Simulation summary

Sn₄Se₃Te, sheet, in-plane εxx = εyy = +0.75% by DFT-LDA → mh* (harmonic average over directions) 0.203 m_e